DFT results

Crystal; Symmetry; Case; Method; Result; measured
trigonal tantalum disilicide; P3112, No. 151; Ir at the Si position (Ir_Si), 1-in-18 replacement; r2SCAN; "a-axis lattice constant 4.782 Å; c-axis length 6.615 Å; average nearest-neighbor distance at the 14-coordinate dopant site 2.841 Å; relative change in mean atomic volume 1.089 %"; -
tetragonal MgCdHg6S8; P-42m, No. 111; Se at the S position (Se_S) (next to 1 Cd and 3 Hg), 1-in-16 replacement; r2SCAN; "a-axis lattice constant 5.906 Å; c-axis length 11.79 Å; average nearest-neighbor distance at the 4-coordinate dopant site 2.651 Å; relative change in mean atomic volume 0.802 %"; -
chalcopyrite magnesium silicon phosphide; I-42d, No. 122; Mo at the Si position (Mo_Si), 1-in-16 replacement; HSE06; "a-axis lattice constant 5.717 Å; c-axis length 10.26 Å; average nearest-neighbor distance at the 4-coordinate dopant site 2.345 Å; relative change in mean atomic volume 0.732 %"; -
ZrAgZn2; P4/mmm; Cu substituting for Zn, 1 in 16; r2SCAN; "a-axis lattice constant 3.128 Å; c-axis length 6.873 Å; average nearest-neighbor distance at the 13-coordinate dopant site 2.923 Å; relative change in mean atomic volume -0.457 %"; -
hexagonal Bi2Si3O9; P63/m, No. 176; Ag at the Bi position (Ag_Bi), 1-in-4 replacement; r2SCAN; "a-axis lattice constant 6.755 Å; c-axis length 9.632 Å; average nearest-neighbor distance at the 3-coordinate dopant site 2.099 Å; relative change in mean atomic volume -1.337 %"; -
tetragonal BaCu2P2; P4/nmm, No. 129; -; r2SCAN; "a-axis lattice constant 4.290 Å; c-axis length 9.910 Å; density ρ 5.943 g/cm³; average nearest-neighbour interatomic distance 2.602 Å; minimum distance between any two atoms 2.398 Å"; -
MgSiO3; Imm2; -; r2SCAN; "a-axis lattice constant 2.795 Å; lattice parameter b 10.55 Å; c-axis length 5.821 Å"; -
tetragonal MnFe5Ni6; P4/mmm, No. 123; Pt at the Ni position (Pt_Ni) (site 2 of 3), Pt doping level: 16.7%; PBEsol; "a-axis lattice constant 2.529 Å; c-axis length 21.13 Å; average nearest-neighbor distance at the 12-coordinate dopant site 2.607 Å; relative change in mean atomic volume 5.156 %"; -
triclinic MgCd4S3Se2; P1, No. 1; -; PBEsol; "a-axis lattice constant 4.167 Å; lattice parameter b 4.167 Å; c-axis length 17.18 Å"; -
rhombohedral La2FeCoO6; R-3, No. 148; Sn at the Co position (Sn_Co), 1-in-4 replacement; r2SCAN; "a-axis lattice constant 5.549 Å; c-axis length 13.37 Å; average nearest-neighbor distance at the 6-coordinate dopant site 2.027 Å; relative change in mean atomic volume 3.521 %"; -
lanthanum bromide; -; thin (0001)-oriented layer, approximately 11 Å thick; PBEsol; "a-axis lattice constant 7.925 Å; average nearest-neighbour interatomic distance 2.984 Å; thickness excluding van der Waals radii 9.338 Å"; -
monoclinic Y2Sc3InN6; C2, No. 5; -; r2SCAN; "a-axis lattice constant 5.727 Å; lattice parameter b 9.893 Å; c-axis length 5.708 Å"; -
orthorhombic Cu5Ge; Cmmm, No. 65; -; r2SCAN; "a-axis lattice constant 3.660 Å; lattice parameter b 10.77 Å; c-axis length 3.666 Å"; -
cubic Cs2TaI6; Fm-3m, No. 225; Se at the I position (Se_I), 1-in-24 replacement; r2SCAN; "a-axis lattice constant 11.64 Å; mean shortest interatomic distance from the doping site 2.317 Å; relative change in mean atomic volume -0.452 %"; -
A15 Ti3Ir; Pm-3n, No. 223; Nb at the Ti position (Nb_Ti), 1-in-24 replacement; r2SCAN; "a-axis lattice constant 5.003 Å; average nearest-neighbor distance at the 14-coordinate dopant site 2.929 Å; relative change in mean atomic volume 0.438 %"; -
rhombohedral NbSn2S6; R-3, No. 148; -; r2SCAN+D3(BJ); "a-axis lattice constant 6.341 Å; c-axis length 17.45 Å"; -
monoclinic Zr3Pd4Ge2Si2; C2/m, No. 12; As at the Si position (As_Si), 1-in-6 replacement; r2SCAN; "a-axis lattice constant 7.931 Å; lattice parameter b 13.36 Å; c-axis length 4.006 Å; average nearest-neighbor distance at the 6-coordinate dopant site 2.551 Å; relative change in mean atomic volume 0.682 %"; -
hexagonal Mg4Zn3; P63/m, No. 176; -; r2SCAN; "a-axis lattice constant 7.962 Å; c-axis length 4.618 Å; density ρ 3.843 g/cm³; average nearest-neighbour interatomic distance 2.779 Å; minimum distance between any two atoms 2.755 Å"; -
L12 Pd3Sn; Pm-3m; Pt substituting for Sn, 1 in 8; r2SCAN; "a-axis lattice constant 3.990 Å; average nearest-neighbor distance at the 12-coordinate dopant site 2.817 Å; relative change in mean atomic volume -0.922 %"; -
hexagonal Y2Pt3Al; P63/mmc, No. 194; Ge at the Al position (Ge_Al), Ge doping level: 16.7%; r2SCAN; "a-axis lattice constant 5.545 Å; c-axis length 8.318 Å; average nearest-neighbor distance at the 6-coordinate dopant site 2.695 Å; relative change in mean atomic volume 0.037 %"; -
cubic tetramanganese nitride; Pm-3m, No. 221; -; PBEsol; a-axis lattice constant 3.685 Å; a = 3.868 Å (ε, cubic perovskite type, powder, Debye-Scherrer X-ray diffraction)
trigonal In3AlAsSb3; P3m1, No. 156; S at the As position (S_As), 1-in-4 replacement; r2SCAN; "a-axis lattice constant 4.544 Å; c-axis length 14.64 Å; average nearest-neighbor distance at the 4-coordinate dopant site 2.868 Å; relative change in mean atomic volume 1.232 %"; -
tetragonal La14InSn; P4/mmm, No. 123; -; r2SCAN; "a-axis lattice constant 7.230 Å; c-axis length 10.59 Å"; -
SrBi2O6; P-31m; Ba substituting for Sr, 1 in 6; r2SCAN; "a-axis lattice constant 5.579 Å; c-axis length 5.436 Å; average nearest-neighbor distance at the 6-coordinate dopant site 2.657 Å; relative change in mean atomic volume 1.582 %"; -
orthorhombic Ag5CuSn2; Fmm2, No. 42; Ni at the Ag position (Ni_Ag) (site 2 of 5), 1-in-20 replacement; r2SCAN; "a-axis lattice constant 9.453 Å; lattice parameter b 11.82 Å; c-axis length 10.23 Å; average nearest-neighbor distance at the 12-coordinate dopant site 2.858 Å; relative change in mean atomic volume -1.352 %"; -
Cr3Si-type Ti3Pt; -; Ag at the Pt position (Ag_Pt), 1-in-8 replacement; r2SCAN; "a-axis lattice constant 5.034 Å; average nearest-neighbor distance at the 12-coordinate dopant site 2.859 Å; relative change in mean atomic volume 0.724 %"; -
monoclinic Li2ZnSnS4; Pc, No. 7; Au at the Zn position (Au_Zn), Au doping level: 25%; HSE06; "a-axis lattice constant 6.439 Å; lattice parameter b 6.726 Å; c-axis length 10.26 Å; average nearest-neighbor distance at the 4-coordinate dopant site 2.476 Å; relative change in mean atomic volume 0.864 %"; -
tetragonal Ir5InAl4; P4/mmm, No. 123; -; r2SCAN; "a-axis lattice constant 2.982 Å; c-axis length 15.86 Å; density ρ 13.93 g/cm³; average nearest-neighbour interatomic distance 2.591 Å; minimum distance between any two atoms 2.541 Å"; -
rhombohedral BaSrCl4; R-3m, No. 166; -; HSE06; "a-axis lattice constant 5.083 Å; c-axis length 24.81 Å; density ρ 3.292 g/cm³; average nearest-neighbour interatomic distance 3.059 Å; minimum distance between any two atoms 3.015 Å"; -
rhombohedral Mg3TiRh4; R-3m, No. 166; -; r2SCAN; "a-axis lattice constant 4.365 Å; c-axis length 21.25 Å; density ρ 7.562 g/cm³; average nearest-neighbour interatomic distance 2.624 Å; minimum distance between any two atoms 2.577 Å"; -
Pb6SbSnS8; P1; far pair; PBEsol; "a-axis lattice constant 8.261 Å; lattice parameter b 8.308 Å; c-axis length 11.79 Å; d_min(Sb–Sb) 7.050 Å"; -
triclinic MgCu2P2O8; P1, No. 1; -; PBEsol; "a-axis lattice constant 4.825 Å; lattice parameter b 5.317 Å; c-axis length 6.314 Å"; -